Calculated properties

| Formula | Symmetry | System | Theory | Result |
|---|---|---|---|---|
| cubic SrF2 | - | - | r2SCAN | computed smallest direct band-gap energy Eg,dir 7.70 eV |
| rutile GeO2 | P4_2/mnm | nitrogen–gallium complex (N_{O}–Ga_{Ge}) | HSE06 | metastable (+2/+1) thermodynamic transition level above the valence band edge 1.13 eV; metastable (+2/+1) thermodynamic transition level below the conduction band edge 2.61 eV; metastable (+1/0) thermodynamic transition level above the valence band edge 1.27 eV; metastable (+1/0) thermodynamic transition level below the conduction band edge 2.47 eV; metastable (0/-1) thermodynamic transition level above the valence band edge 0.60 eV; metastable (0/-1) thermodynamic transition level below the conduction band edge 3.14 eV |
| SrCaCu(PO4)2(001) slab | P-1 | outermost layer Sr, subsurface 2 O, from the bulk band edges | r2SCAN | E_vac − E_CBM 3.5 eV |
| BaMg5Ag2(103) slab | Immm | outermost layer Ag, subsurface BaMg5 | r2SCAN | change in distance of the outermost Ag atoms from the slab midplane on relaxation -0.33 Å |
| ordered Sc0.5Al0.5N | Pmc2_1 | nitrogen vacancy defect (Vac_{N}), 2a site at x = 0, y = 0.18, z = 0.56, growth conditions giving the lowest defect formation energy | r²SCAN with HSE06 band edges | E_f(q = +3, EF = E_VBM) -3.39 eV; E_f(q = +2, EF = E_VBM) -2.68 eV; E_f(q = +1, EF = E_VBM) -1.35 eV; E_f(q = 0, EF = E_VBM) 1.46 eV; E_f(q = -1, EF = E_VBM) 4.65 eV; E_f(q = -2, EF = E_VBM) 8.75 eV |
| B27-TiB(001) slab | - | outermost layer B, subsurface Ti | r2SCAN | change in distance of the outermost B atoms from the slab midplane on relaxation -0.32 Å |
| cubic Laves phase EuAl2(100) slab | - | outermost layer 2 Al, subsurface Eu | r2SCAN | work function 3.8 eV |
| orthorhombic YF3 | Pnma | oxygen atom occupying a fluorine lattice site (O_{F}), Wyckoff 4c, x = 0.48, y = 0.25, z = 0.91 | HSE06 | ZPL energy for electron capture by the 0 charge state 6.03 eV; lattice relaxation energy for electron capture by the 0 charge state 2.11 eV; mean energy of the phonons coupled to electron capture by a center of charge 0 39 meV; Huang–Rhys factor (lower bound) for electron capture in the 0 charge state 54.0; classical activation energy for non-radiative electron capture by a centre of charge 0 1.82 eV; luminescence band maximum for radiative capture of an electron by the defect with charge 0 3.92 eV |